rubidium potassium mercury phosphide (Rb₂K₂HgP₂) (#166), In dopant on a Hg site (In_Hg), 1 in 4 by DFT-r2SCAN (remark: doubtful: the moment doesn't fit the electron count, so bands are partly filled on this k-mesh) → M_tot per cell 0.500 μB, maximum site-projected spin moment 0.032 μB
Hg5O4Cl2 (Ibam), neutral Hg vacancy (site 3 of 3), 44-atom cell by DFT-PBEsol (remark: doubtful: the moment doesn't fit the electron count, so bands are partly filled on this k-mesh) → M_tot per cell 1.275 μB, maximum site-projected spin moment 0.133 μB
Mn2PtNi5 (Pbam), Ga substituting for Pt, 1 in 4 by DFT-r2SCAN (remark: doubtful) → M_tot per cell 42.64 μB
lanthanum tungsten oxide (La₂W₂O₉) (#2), Pr dopant on a La site (Pr_La) (site 1 of 2), 1 in 4 by DFT-r2SCAN (remark: doubtful) → M_tot per cell 2 μB, maximum site-projected spin moment 1.840 μB